Calculated properties

r2SCAN gives the interface between largely disordered Tl3Hf and amorphous HfSiO4, with 7 interfacial O atoms per nm² (remark: a learned potential made the glass; this method failed its lab check) an effective work function of 4.577 eV.

r2SCAN predicts that the interface between In and amorphous HfSiO4 (remark: a learned potential made the glass; this method failed a lab check: effective work function on HfO₂) has an effective work function of 4.242 eV.

r2SCAN gives the interface between largely disordered Sc3Ru and amorphous HfO2, with 7 interfacial O atoms per nm² (remark: a learned potential made the glass; this method failed its lab check) an effective work function of 3.294 eV.

r2SCAN gives the interface between crystalline Zr3VN4 and amorphous ZrO2 (remark: a learned potential made the glass; this method failed its lab check) an effective work function of 3.549 eV.

r2SCAN predicts that the interface between Co3Mg and amorphous HfSiO4 (remark: a learned potential made the glass; this method failed a lab check: effective work function on HfO₂) has an effective work function of 3.848 eV.

r2SCAN predicts that the interface between crystalline TiC and amorphous HfSiO4, with 7 interfacial O atoms per nm² (remark: a learned potential made the glass; this method failed its lab check) has an effective work function of 4.265 eV.

r2SCAN gives the interface between Ir3Pt and amorphous Al2O3 (remark: a learned potential made the glass; this method failed a lab check: effective work function on HfO₂) an effective work function of 5.200 eV.

r2SCAN predicts that the interface between AlTa and amorphous SiO2 (remark: a learned potential made the glass) has an effective work function of 4.002 eV, a work function of the parted electrode of 4.243 eV and a unrelaxed work of separation of 0.945 J/m².